- trigonal NbWS$_{2}$Te$_{2}$ [P3m1, trigonal]: DFT (LDA) volume 21.0 Å3/atom
- orthorhombic ordered InI$_{0.5}$Br$_{0.5}$ [Amm2, orthorhombic], 1/1 SL: DFT-r2SCAN volume 35.4 Å3/atom
- Bi$_{2}$Te$_{3}$ (bismuth(III) telluride), free-standing 2D crystal, two monolayers stacked with a 180° twist, tellurium above tellurium: MACE-MPA-0+D3(BJ) (machine-learned potential) adhesion energy between the two layers 0.261 J/m2
- monoclinic ordered Hf$_{0.5}$Zr$_{0.5}$TaSe$_{4}$ [P2/m, monoclinic]: r2SCAN+D3(BJ) N(E) within ~0.4 eV of E$_{F}$ 0.381 states/eV per atom